Simulation summary

According to r2SCAN+rVV10, monoclinic Ga₂Al₂Bi₃Sb [#5] has an excess enthalpy over a mechanical mixture of I4̄2d GaAlBi₂ and I4̄2d GaAlSb₂ of 3.342 meV per atom.